Calculated properties

VRhPdCu in P4mm was studied in DFT (r2SCAN), where its Bader partial charge averaged over V sites equals 1.26 e, its Bader partial charge averaged over Rh sites equals -0.72 e, its Bader partial charge averaged over Pd sites equals -0.62 e and its Bader partial charge averaged over Cu sites equals 0.09 e. SrRh₂Ga₂ in I4/mmm was studied in DFT (r2SCAN), where its Bader partial charge averaged over Sr sites equals 1.42 e, its Bader partial charge averaged over Rh sites equals -0.80 e and its Bader partial charge averaged over Ga sites equals 0.09 e. Within DFT (r2SCAN), Mn2VSi in Fm-3m is found to have a Bader partial charge averaged over Mn sites of -0.24 e, a Bader partial charge averaged over V sites of 0.93 e and a Bader partial charge averaged over Si sites of -0.45 e. SrYZn₁₀ in Pmmm was studied in DFT (r2SCAN), where its Bader partial charge averaged over Sr sites equals 1.31 e, its Bader partial charge averaged over Y sites equals 1.64 e and its Bader partial charge averaged over Zn sites equals -0.30 e. Within r2SCAN+rVV10, BaAs in Immm is found to have a Bader partial charge averaged over Ba sites of 1.30 e and a Bader partial charge averaged over As sites of -1.30 e. Mg16InAl12 in Cm was studied in DFT (r2SCAN), where its Bader partial charge averaged over Mg sites equals 1.38 e, its Bader partial charge averaged over In sites equals -1.47 e and its Bader partial charge averaged over Al sites equals -1.72 e. Within DFT (r2SCAN), Zr2Au in C2/m is found to have a Bader partial charge averaged over Zr sites of 0.73 e and a Bader partial charge averaged over Au sites of -1.46 e. Within r2SCAN+rVV10, Sr(NH₃)₂I₂ in C2/m is found to have a Bader partial charge averaged over Sr sites of 1.59 e, a Bader partial charge averaged over N sites of -1.22 e, a Bader partial charge averaged over H sites of 0.40 e and a Bader partial charge averaged over I sites of -0.76 e. Within DFT (r2SCAN), Pt₃BBi in C2/m is found to have a Bader partial charge averaged over Pt sites of -0.41 e, a Bader partial charge averaged over B sites of 0.44 e and a Bader partial charge averaged over Bi sites of 0.79 e. Within r2SCAN+U, CuFeF₆ in Fm-3m is found to have a Bader partial charge averaged over Cu sites of 1.82 e, a Bader partial charge averaged over Fe sites of 2.21 e and a Bader partial charge averaged over F sites of -0.67 e. La6BiS4 in Cmcm was studied in r2SCAN+rVV10, where its Bader partial charge averaged over La sites equals 1.36 e, its Bader partial charge averaged over Bi sites equals -1.79 e and its Bader partial charge averaged over S sites equals -1.59 e. KUS₂ in R-3m was studied in r2SCAN+rVV10, where its Bader partial charge averaged over K sites equals 0.80 e, its Bader partial charge averaged over U sites equals 1.90 e and its Bader partial charge averaged over S sites equals -1.35 e.